{"formula": "GaZnPdRu", "sg": "#216", "xc": "r²SCAN", "formation enthalpy [eV/atom]": -0.42}
{"formula": "Cd2Cu", "sg": "P4/mmm", "xc": "MACE-MPA-0 (machine-learned potential)", "formation enthalpy [eV/atom]": 0.05}
{"formula": "NaAgPtF6", "sg": "P312", "xc": "SevenNet-0 (machine-learned potential)", "formation enthalpy [eV/atom]": -1.62}
{"formula": "MoTaCN", "sg": "#31", "xc": "revTPSS", "remark": "doubtful: it includes the strain energy of another functional's geometry", "formation enthalpy [eV/atom]": -0.53}
{"formula": "CsK2SbO4", "sg": "#82", "xc": "r²SCAN+D3(BJ)", "formation enthalpy [eV/atom]": -1.69}
{"formula": "GaZnHfMg", "sg": "#47", "xc": "HSE", "formation enthalpy [eV/atom]": -0.29}
{"formula": "ordered MgSi0.5Ge0.5Bi2", "sg": "#82", "xc": "AM05", "formation enthalpy [eV/atom]": 0.15}
{"formula": "SnHg7", "sg": "#225", "xc": "HSE", "formation enthalpy [eV/atom]": 0.05}
{"formula": "TiNbSi2", "sg": "#38", "xc": "r²SCAN+SOC", "formation enthalpy [eV/atom]": -0.71}
{"formula": "GeSi5C6", "sg": "#21", "xc": "r²SCAN+rVV10", "remark": "doubtful: it includes the strain energy of another functional's geometry", "formation enthalpy [eV/atom]": -0.25}
{"formula": "ordered Cd0.25Zn0.75Se0.25Te0.75", "sg": "#160", "xc": "LDA", "remark": "doubtful: it includes the strain energy of another functional's geometry", "formation enthalpy [eV/atom]": -0.40}
{"formula": "Tl3AgP2Se2", "sg": "#115", "xc": "r²SCAN", "formation enthalpy [eV/atom]": -0.05}
{"formula": "Al5P3Se3", "sg": "#25", "xc": "LDA", "formation enthalpy [eV/atom]": -0.70}
{"formula": "LaTlSe2", "sg": "R-3m", "xc": "HSE", "formation enthalpy [eV/atom]": -1.62}
{"formula": "SnLa3", "sg": "#221", "xc": "GGA-PBEsol", "formation enthalpy [eV/atom]": -0.53}
{"formula": "KLiCdO2", "sg": "P3m1", "xc": "r²SCAN", "formation enthalpy [eV/atom]": -1.50}
{"formula": "CuCeOTe", "sg": "#129", "xc": "HSE", "formation enthalpy [eV/atom]": -2.22}
{"formula": "Al3Ga4NP6", "sg": "#160", "xc": "HSE", "formation enthalpy [eV/atom]": -0.52}
{"formula": "Au3MgB", "sg": "#221", "xc": "HSE", "remark": "doubtful: it includes the strain energy of another functional's geometry", "formation enthalpy [eV/atom]": 0.02}
{"formula": "AlYCO", "sg": "#166", "xc": "GGA-PBEsol", "formation enthalpy [eV/atom]": -1.70}
{"formula": "AlSnY2C", "sg": "#123", "xc": "r²SCAN", "formation enthalpy [eV/atom]": -0.61}
{"formula": "AlVW", "sg": "P3m1", "xc": "HSE", "remark": "doubtful: it includes the strain energy of another functional's geometry", "formation enthalpy [eV/atom]": -0.22}
{"formula": "NiHfSrAs2", "sg": "#119", "xc": "GGA-PBEsol", "formation enthalpy [eV/atom]": -0.88}
{"formula": "BS", "sg": "P-3m1", "xc": "r²SCAN+rVV10", "formation enthalpy [eV/atom]": -0.54}